[r2SCAN] WPd₂Pt (#139): lattice constant a = 3.839 Å, lattice constant c = 8.143 Å, density = 16.38 g/cm³, mean distance to the nearest neighbour = 2.714 Å, shortest distance from Pt to its first shell of neighbours = 2.714 Å, longest distance from Pt to its first shell of neighbours = 2.798 Å
[r2SCAN] PtPd₂Zn₆ (#12), -2.25% biaxial strain in the (001) plane, other dimensions held: mean distance to the nearest neighbour = 2.546 Å, shortest distance from Pd to its first shell of neighbours = 2.524 Å, longest distance from Pd to its first shell of neighbours = 2.824 Å
[r2SCAN] TaPt₂Ni (#139), +1% uniaxial strain along [001]: density of states within about 0.2 eV of the Fermi level = 0.400 states/eV per atom, mean Fermi velocity = 5.119 10⁵ m/s, energy relative to the unstrained cell = 1.165 meV/atom, uniaxial stress, positive in tension = 2.614 GPa
[PET-OMat-S+D3(BJ) (machine-learned potential)] P₄SO₆ (#14), at 1 GPa (remark: without LO-TO splitting): top optical phonon = 916 cm-1